Calculated properties

tetragonal ZrO2, C atom occupying an O lattice site (CO), atoms exchanged with reservoirs of the pure elements by hybrid DFT (HSE06) (remark: not checked against measurements) -> formation energy with Fermi level at valence band top (charge -2) 14.96 eV
wurtzite BeO in P6_3mc, No. 186, interstitial Mo (Mo_i), atoms exchanged with reservoirs of the pure elements by hybrid DFT (HSE06) (remark: a lower state may be missing; an unsure finite-size correction; the guest may have taken a host atom's site; a hybrid suits this metal reservoir poorly; not checked against measurements) -> formation energy with Fermi level at valence band top (charge +5) -2.49 eV
sellaite (MgF2), As atom occupying a F lattice site (AsF), at the chemical-potential limit giving the lowest formation energy, Δμ(As) = -0.06 eV, Δμ(F) = -5.12 eV (elemental references) by r²SCAN with HSE06 band edges (remark: not checked against measurements) -> formation energy with Fermi level at valence band top (charge +1) 0.28 eV, formation energy with Fermi level at valence band top (charge 0) 5.57 eV, formation energy with Fermi level at valence band top (charge -1) 12.43 eV, formation energy with Fermi level at valence band top (charge -2) 20.16 eV, formation energy with Fermi level in mid gap 5.01 eV
beta-Si3N4, Re atom occupying a Si lattice site (ReSi), atoms exchanged with reservoirs of the pure elements by hybrid DFT (HSE06) (remark: a hybrid suits this metal reservoir poorly; not checked against measurements) -> formation energy with Fermi level at valence band top (charge -3) 18.68 eV, formation energy with Fermi level at valence band top (charge -4) 23.42 eV
3C-SiC in F-43m, No. 216, Zr atom occupying a C lattice site (ZrC), atoms exchanged with reservoirs of the pure elements by hybrid DFT (HSE06) (remark: a hybrid suits this metal reservoir poorly; not checked against measurements) -> formation energy with Fermi level at valence band top (charge 0) 8.98 eV
Ge, Fe on a lattice site (FeGe), at the chemical-potential limit giving the lowest formation energy, Δμ(Fe) = -0.11 eV, Δμ(Ge) = 0 eV (elemental references) by r²SCAN with HSE06 band edges (remark: an unsure finite-size correction; not checked against measurements) -> formation energy with Fermi level at valence band top (charge 0) 2.17 eV, formation energy with Fermi level at valence band top (charge -1) 2.39 eV, formation energy with Fermi level at valence band top (charge -2) 3.11 eV, formation energy with Fermi level in mid gap 2.01 eV
monoclinic HfO2, Rh atom occupying a Hf lattice site (RhHf), atoms exchanged with reservoirs of the pure elements by hybrid DFT (HSE06) (remark: a hybrid suits this metal reservoir poorly; not checked against measurements) -> formation energy with Fermi level at valence band top (charge -2) 15.96 eV, formation energy with Fermi level at valence band top (charge -3) 20.27 eV
zinc-blende Ge0.5Si0.5 in F-43m, No. 216, Ru atom occupying a Si lattice site (RuSi), at the chemical-potential limit giving the lowest formation energy, Δμ(Ru) = -1.7 eV, Δμ(Si) = 0 eV (elemental references) by r²SCAN with HSE06 band edges (remark: not checked against measurements) -> formation energy with Fermi level at valence band top (charge 0) 3.05 eV, formation energy with Fermi level at valence band top (charge -1) 4.08 eV, formation energy with Fermi level in mid gap 3.05 eV
ordered Sc0.125Al0.875N in Cm, No. 8, Ga atom occupying a Sc lattice site (GaSc), atomically ordered alloy, growth limit most favourable to defect formation, gallium and scandium chemical potentials of 0 and -3.06 eV, respectively, measured from the elements by r²SCAN with HSE06 band edges (remark: the host itself is unstable; the chemical potentials are unsure; not checked against measurements) -> formation energy with Fermi level at valence band top (charge 0) -1.36 eV, formation energy with Fermi level in mid gap -1.36 eV
GaSb, interstitial Mo (Mo_i), dopant-favourable growth limit, μ_Mo − μ_Mo(elemental) = -0.13 eV by r²SCAN+rVV10 with HSE06 band edges (remark: an unsure finite-size correction; a lower state may be missing; not checked against measurements) -> formation energy with Fermi level at valence band top (charge +2) 3.07 eV, formation energy with Fermi level at valence band top (charge +1) 3.14 eV, formation energy with Fermi level at valence band top (charge 0) 3.52 eV, formation energy with Fermi level at valence band top (charge -1) 4.74 eV, formation energy with Fermi level in mid gap 3.52 eV